Computed values

1. amorphous indium gallium zinc oxide with an atomic ratio of In:Ga:Zn = 2:1:1, In atom (bonded to 5 O and 1 H; to 6 O without the defect; 2.25 Å from the defect) at an O vacancy holding two H (charge 0; as two H on metals; the missing O was bonded to 3 In and 1 Zn; nearest metals In at 2.0 Å, In at 2.2 Å, In at 2.3 Å, Zn at 3.1 Å and Ga at 3.6 Å): DFT (r2SCAN) (remark: such values missed their lab check, which had only other elements; a learned potential made the glass) quadrupole coupling C_Q of ¹¹⁵In 141 MHz, field-gradient asymmetry η 0.45
2. amorphous In2O3 (a-In2O3), In atom (bonded to 6 O; 3.49 Å from the defect) at an O vacancy holding two H (charge 0; as two H on metals; the missing O was bonded to 4 In; nearest metals In at 2.0 Å, In at 2.2 Å, In at 2.3 Å, In at 2.6 Å and In at 3.7 Å): DFT (r2SCAN) (remark: such values missed their lab check, which had only other elements; a learned potential made the glass) quadrupole coupling C_Q of ¹¹⁵In -181 MHz, field-gradient asymmetry η 0.64
3. amorphous InGaZnO4 (a-InGaZnO4), In atom (bonded to 5 O; to 6 O without the defect; 2.52 Å from the defect) at an O vacancy holding two H (charge +2; as one H on metal and a hydroxyl; the missing O was bonded to 2 In, 1 Ga and 1 Zn; nearest metals Ga at 2.0 Å, In at 2.2 Å, Zn at 2.5 Å, In at 2.5 Å and Zn at 3.2 Å): HSE06 on r2SCAN geometries (remark: such values missed their lab check, which had only other elements; a learned potential made the glass) quadrupole coupling C_Q of ¹¹⁵In 259 MHz
4. amorphous indium gallium zinc oxide with an atomic ratio of In:Ga:Zn = 1:1:4, In atom (bonded to 5 O; 2.87 Å from the defect) at interstitial H (charge -1; as H on metal; nearest metals Zn at 1.6 Å, Zn at 1.8 Å, In at 2.9 Å, Zn at 3.0 Å and In at 3.3 Å): DFT (r2SCAN) (remark: such values missed their lab check, which had only other elements; a learned potential made the glass; usually not the lowest form at this charge) quadrupole coupling C_Q of ¹¹⁵In 271 MHz, field-gradient asymmetry η 0.57
5. amorphous indium-gallium oxide (1:1 In:Ga), In atom (bonded to 6 O; 2.85 Å from the defect) at an O vacancy holding one H (charge +1; as H on metal; the missing O was bonded to 2 In and 2 Ga; nearest metals In at 2.2 Å, Ga at 2.4 Å, Ga at 2.4 Å, In at 2.8 Å and Ga at 3.4 Å): HSE06 on r2SCAN geometries (remark: such values missed their lab check, which had only other elements; a learned potential made the glass) quadrupole coupling C_Q of ¹¹⁵In -315 MHz
6. amorphous indium-zinc oxide (1:1 In:Zn), In atom (bonded to 6 O at 2.11 to 2.23 Å), quenched structure 3, no defects: LAK on r2SCAN geometries (remark: such values missed their lab check, which had only other elements; a learned potential made the glass; the sign means little, as η is near 1) quadrupole coupling C_Q of ¹¹⁵In 121 MHz
7. amorphous In-Ga-Zn oxide (In:Ga:Zn = 4:2:3), In atom (bonded to 5 O at 2.08 to 2.29 Å), defect-free, quenched sample 3: HSE06 on r2SCAN geometries (remark: such values missed their lab check, which had only other elements; a learned potential made the glass) quadrupole coupling C_Q of ¹¹⁵In -107 MHz
8. amorphous In-Ga-Zn oxide (In:Ga:Zn = 4:1:1), In atom (bonded to 5 O; 2.90 Å from the defect) at an O vacancy holding two H (charge +2; as one H on metal and a hydroxyl; the missing O was bonded to 4 In; nearest metals In at 2.1 Å, In at 2.2 Å, In at 2.3 Å, In at 2.7 Å and In at 3.6 Å): HSE06 on r2SCAN geometries (remark: such values missed their lab check, which had only other elements; a learned potential made the glass; includes a lasting rearrangement of the glass; the sign means little, as η is near 1) quadrupole coupling C_Q of ¹¹⁵In 302 MHz
9. amorphous indium gallium zinc oxide with an atomic ratio of In:Ga:Zn = 3:1:2, In atom (bonded to 5 O; 3.96 Å from the defect) at an O vacancy (charge +2; the missing O was bonded to 1 In, 1 Ga and 2 Zn; nearest metals Zn at 2.0 Å, Zn at 2.3 Å, In at 2.6 Å, Ga at 2.6 Å and In at 3.3 Å): DFT (r2SCAN) (remark: such values missed their lab check, which had only other elements; a learned potential made the glass) quadrupole coupling C_Q of ¹¹⁵In -153 MHz, field-gradient asymmetry η 0.81
10. amorphous indium-zinc oxide (5:1 In:Zn), In atom (bonded to 5 O; 2.66 Å from the defect) at interstitial H (charge -1; as a hydroxyl; nearest metals In at 2.4 Å, In at 2.7 Å, In at 2.7 Å, In at 2.7 Å and In at 2.8 Å): LAK on r2SCAN geometries (remark: such values missed their lab check, which had only other elements; a learned potential made the glass; it may ionize in a larger cell; metals trap two of the electrons, and in HSE06 such forms are almost never as stable as charge +1; the sign means little, as η is near 1) quadrupole coupling C_Q of ¹¹⁵In -79 MHz
11. amorphous In-Ga-Zn oxide (In:Ga:Zn = 2:2:1), In atom (bonded to 5 O; to 4 O without the defect; 2.64 Å from the defect) at interstitial H (charge -1; as a hydroxyl; nearest metals In at 2.6 Å, In at 2.6 Å, In at 2.7 Å, Ga at 2.8 Å and In at 2.8 Å): LAK on r2SCAN geometries (remark: such values missed their lab check, which had only other elements; a learned potential made the glass; it may ionize in a larger cell; metals trap two of the electrons, and in HSE06 such forms are almost never as stable as charge +1) quadrupole coupling C_Q of ¹¹⁵In -320 MHz
12. amorphous indium-zinc oxide (1:2 In:Zn), In atom (bonded to 6 O; 3.90 Å from the defect) at an O vacancy holding one H (charge +1; as H on metal; the missing O was bonded to 1 In and 2 Zn; nearest metals Zn at 1.9 Å, In at 2.0 Å, Zn at 2.0 Å, In at 3.2 Å and Zn at 3.3 Å): DFT (r2SCAN) (remark: such values missed their lab check, which had only other elements; a learned potential made the glass) quadrupole coupling C_Q of ¹¹⁵In -119 MHz, field-gradient asymmetry η 0.74